DFT results

## ScZr4Ir2Cu3Sn5 [C2]
DFT (r2SCAN) results
G: 68 GPa
Young's modulus of elasticity: 171 GPa

## NaCu2O4 [P2/c]
DFT (r2SCAN) results
average volume per atom: 11.9 A^3/atom